Computed values

We ran DFT-r2SCAN on AlLa₃S₇V(112̄0) surface in P6₃ (La-terminated, with LaS₂ beneath, from the bulk band edges) and found that its valence band maximum below the vacuum level is 3.17 eV.